Computed values

Q: What does r²SCAN give for MoTi3N5 [Cm]?
A: The density ρ is 5.63 g/cm^3, the crystal binding energy relative to isolated atoms is 6.26 eV atom⁻¹ and the density of states at the Fermi level is 0.32 per eV per atom.

Task: estimate the r²SCAN result for Zr7WB16 [P6/mmm].
Answer: bulk modulus B 253 GPa

Task: estimate the r²SCAN result for the (0001) face of BeBi12CaTe21 [R3].
Answer: r2SCAN-calculated energy of nondissociative adsorption of H2O -0.46 eV

Task: estimate the r²SCAN result for La16Au24Al7At [Cm].
Answer: ΔEf -0.86 eV atom⁻¹

Q: What does r²SCAN give for AlInZn4As2Se4 [C2]?
A: The ΔEf is -0.71 eV atom⁻¹.

Task: estimate the r²SCAN result for ScZrC [P4/nmm].
Answer: cell volume per atom 17.1 A^3/atom

Task: estimate the r²SCAN result for MnFe4PSe4 [P2/c].
Answer: largest atomic magnetic moment 3.75 Bohr magnetons, Js 0.00 T and ferromagnetic stabilization energy relative to the lowest competing magnetic order -360.7 meV per magnetic atom

Q: What does GGA-PBEsol give for ThSiS4 [P21/c]?
A: The net spin moment is 0.00 Bohr magnetons per atom.

Q: What does r2SCAN+U give for Ta2Ti22O49 [Pmm2]?
A: The bulk modulus B is 193 GPa.

Q: What does r2SCAN+rVV10 give for the (213) surface of BeMoO4 [I-4] (remark: may be polar)?
A: The E_surf is 0.58 J/m^2.

Q: What does r²SCAN give for MnFeCo4AlSi [P4/mmm]?
A: The net spin moment is 1.25 Bohr magnetons per atom.

Task: estimate the r2SCAN+U result for Cu2WO4 [I41/amd].
Answer: density ρ 6.73 g/cm^3

Task: estimate the HSE result for AlSi6C7H [P-3m1].
Answer: theoretical smallest direct gap 3.71 eV

Q: What does r²SCAN give for Ni9Ca2B [P6/mmm]?
A: The shear modulus G is 70 GPa and the Young modulus is 181 GPa.

Task: estimate the r²SCAN result for CuLa2LiO2Se2 [P-4m2].
Answer: ΔEf -2.46 eV atom⁻¹

Q: What does HSE give for HfPd2Ba4O8 [I-4m2]?
A: The theoretical band gap is 1.78 eV.

Task: estimate the r2SCAN+rVV10 result for the (102) face of GaCd2AgTe4 [I-42m].
Answer: E_surf 0.40 J/m^2

Task: estimate the RPBE result for the (010) surface of Sc2Hf5Zr3C5N5 [P2/c] (slab: large).
Answer: DFT (RPBE) adsorption energy for H* 0.54 eV

Task: estimate the r²SCAN result for MoFe7P8Se8 [P1].
Answer: ΔEf -0.34 eV atom⁻¹

Q: What does HSE06 with spin-orbit coupling give for WNa2O4 [Fd-3m]?
A: The difference between the minimum direct gap and the fundamental gap (HSE06+SOC) is 0.00 eV.

Q: What does r²SCAN give for Al2ThLa8SrN5 [P4/mmm]?
A: The density ρ is 6.32 g/cm^3, the crystal binding energy relative to isolated atoms is 5.15 eV atom⁻¹ and the density of states at the Fermi level is 0.521 per eV per atom.

Q: What does r²SCAN give for Ru4LaCaSi4 [P4/mmm]?
A: The shear modulus G is 77 GPa and the Young modulus is 192 GPa.

Q: What does HSE give for Rb3ScTeO6 [R-3c]?
A: The theoretical band gap is 4.18 eV.

Task: estimate the HSE result for Li3Al3SiTe4Se4 [P2].
Answer: theoretical smallest direct gap 3.09 eV and theoretical Eg (with SOC) 2.87 eV